Computed values

formula & space group & method & remark & result \\
\hline
Ni$_{3}$CoFe$_{2}$ & P2/m, monoclinic & optPBE-vdW & - & mean atomic volume 11 A^3/atom \\
Bi$_{2}$Ba$_{4}$S & I4/mmm, tetragonal & Hartree-Fock & - & computed lowest direct bandgap 5.429 eV \\
In$_{3}$SrBa$_{2}$Si$_{3}$H$_{3}$ & R3, rhombohedral & MACE-MPA-0 (machine-learned potential) & - & mean atomic volume 22 A^3/atom \\
AlYSc$_{2}$N$_{4}$ & Cm, monoclinic & PBEsol & doubtful & static k value 46 \\